At the HSE06 level, C at the N position in Na5MoNO4 (Cmcm) (sublattice concentration 1/4) shows an a-axis length of 9.818 Å, a lattice parameter b of 5.815 Å, a unit-cell edge length c of 10.66 Å, an average distance from the dopant site to its nearest neighbor of 1.848 Å and a volume change per atom of 0.702 %.

According to r2SCAN+SOC, Sn at the Si position (site 3 of 3) in 5H-CaAlSi (sublattice concentration 1/20) has a density of electronic states g(E) within roughly 0.4 eV on either side of the Fermi level of 0.313 states/eV per atom.

According to r²SCAN, ordered HfAl0.5Ga2.5 (Cmmm) has a reflectance at 589 nm of 53.04 %, an optical constant n at 589 nm of 5.147, an optical extinction coefficient at a wavelength of 589 nm of 2.461, an optical constant n at 193 nm of 1.117 and an optical extinction coefficient at a wavelength of 193 nm of 2.718.

At the r²SCAN level, the (010) face of Cd2HgSe2Te (Cm) (slab thickness = 4.4 Å) shows an electron affinity χ of 3.7 eV.

At the r²SCAN level, Y2CF2 (P-3m1) shows a heat of formation of -2.7 eV/atom.

At the GGA-PBEsol level, the (001) face of PdNiSn4 (P21/c) (slab thickness = 10.2 Å) shows a density of electronic states g(E) within roughly 0.2 eV on either side of the Fermi level of 0.424 states/eV per atom.

At the LDA level, Ga substituting for N in AgBC4N4 (P-43m) (1 in 16) shows a net μ_spin per cell of 2 μ_B and a largest local spin magnetic moment μ_spin of 1.618 μ_B.

According to GGA-PBEsol, the (10-10) face of FePt2 (P63/mmc) (slab thickness = 14.9 Å) has a density of electronic states g(E) within roughly 0.2 eV on either side of the Fermi level of 0.781 states/eV per atom, a spin polarization near E_F of -42.44 % and a largest local spin magnetic moment μ_spin of 3.291 μ_B.

At the GGA-PBEsol level, Hf at the Ba position in rhombohedral BaBiO3 (sublattice concentration 1/8) shows a density of electronic states g(E) within roughly 0.4 eV on either side of the Fermi level of 0.144 states/eV per atom.

At the r²SCAN level, the (100) face of BaCoO3 (Cmcm) (slab thickness = 11.4 Å) shows an ionization potential (IP) of 4.4 eV.

At the PBEsol+U level, the (11-20) surface of PdNiF6 (R-3) (7.4 Å film) shows an electron affinity χ of 7.4 eV.

At the MEAM (force field) level, the (100) face of Pt4Cu5 (I4/mmm) (slab thickness = 7.9 Å) shows a surface energy per unit area of 1.7 J/m2.

According to GGA-PBEsol, F at the O position (4-fold site) in orthorhombic GdCrO3 (sublattice concentration 1/24) (remark: not the ground state) has an a-axis length of 5.529 Å, a lattice parameter b of 7.562 Å, a unit-cell edge length c of 5.276 Å, a mean distance between the dopant and its 2 nearest neighbours of 2.062 Å and a volume change per atom of 0.454 %.

According to GGA-PBEsol, S substituting for Br in a sheet of LaBr2 (1 in 24) (remark: doubtful) has an E_vac − E_F of 4.0 eV.

According to GGA-PBEsol, the (11-20) surface of Ta2RuNiSi2 (R3m) (8.1 Å film) has an electron affinity χ of 4.2 eV.

At the HSE06 level, La2Ru3Ni (R-3m) shows a density of electronic states g(E) within roughly 0.4 eV on either side of the Fermi level of 0.491 states/eV per atom.

According to GGA-PBEsol, NiAl5 (P4/mmm) has a calculated E_gap of 0.0 eV.

According to HSE06, the (100) surface of Mg3Hf2TaN6 (C2/m) (6.6 Å film) has a density of electronic states g(E) within roughly 0.2 eV on either side of the Fermi level of 0.146 states/eV per atom.

According to r²SCAN, a neutral Sr interstitial in Li2SrSe2 (P-3m1) (30-atom cell) (remark: doubtful) has a net μ_spin per cell of 0.251 μ_B and a largest local spin magnetic moment μ_spin of 0.020 μ_B.

At the PET-OMat-S (machine-learned potential) level, Sb at the Te position (site 3 of 3) in HfSnS2Te2 (Cm) (sublattice concentration 1/12) shows a substitution energy E_sub of 0.9 eV.

According to PET-MAD-S 1.6 (machine-learned potential), VB3 (R-3m) has a lowest ω_opt(Γ) (< 0 if imaginary) of 206.3 cm-1.

According to PBEsol+DMFT, Au at the Pt position (next to 4 Pd and 8 Pt) in MoPt6Pd (P4/mmm) (sublattice concentration 1/24) has a largest paramagnetic-state d-shell local moment at long times of 0.259 μ_B and a highest instantaneous on-site magnetic moment of the d electrons of 1.810 μ_B.

At the LDA level, Ta2TiNb3Pt2 (C2) (remark: doubtful: it includes the strain energy of another functional's geometry) shows an energy of mixing ΔE_mix (reference states: Ta3Nb3Pt2 and Ti3Nb3Pt2, both in space group R32) of -9.861 meV/atom.

At the EV93 level, the (010) face of SbAlTe3 (P21/m) (slab thickness = 8.1 Å) shows a calculated direct band gap of 1.358 eV.